formula  space group  system  method  remark  midgap formation energy [eV]
C12H16CaK2N12O16  C2/m  S on N's site, site 4g at 0 0.15 0, in equilibrium with the phases into which the crystal would decompose  r2SCAN+rVV10 with HSE06 band edges  further charges may be stable  3.05
InGeSe  R-3m  O on Se's site, in the growth that favours it most  r2SCAN+rVV10 with HSE06 band edges  -  0.79
Bi2WO6  Pca21  interstitial Bi, in the growth that favours it most  r2SCAN with HSE06 band edges  further charges may be stable  2.45
Be1 Cd3 S4  P-43m  Cl-on-S substitution, in the growth that favours it most  r2SCAN with HSE06 band edges  further charges may be stable  -0.05